BaNiSTe [Pmm2], pressure: 1 GPa by PBEsol → lattice constant a 4.481 Å, lattice constant b 4.669 Å, lattice constant c 9.258 Å, density 6.098 g/cm³, mean distance to the nearest neighbour 2.596 Å, shortest distance from Te to its first shell of neighbours 2.459 Å
InSbSTe2, 2D form by PBE → mean distance to the nearest neighbour 2.877 Å, height between the outermost atoms 6.989 Å, lattice constant a 4.145 Å, mean distance from the In site to its 3 nearest neighbours 2.635 Å
HgNb2 [P63/mmc] by PBE (remark: doubtful: it includes the strain energy of another functional's geometry) → formation energy 0.28 eV per atom
ordered ZnS0.5Se0.5 [P-4m2], +0.75% biaxial strain parallel to (001) by r²SCAN → strain normal to the (001) plane -0.901 %